When Sc2AgIn in P4/mmm (pressure: 1 GPa) is calculated with LDA (remark: doubtful; without LO-TO splitting), the top zone-centre optical mode is 224 1/cm.

We ran PBEsol on AlSiP in P3m1 and found that its volume per atom is 20 A^3/atom.

We ran r2SCAN on Zr2In in I4/mmm and found that its formation energy from the elements is -0.3 eV/atom.

When RbCdSbBr3Cl3 in P1 is calculated with r2SCAN+SOC (remark: doubtful), the hole effective mass (harmonic mean over directions) is 3.504 m_e.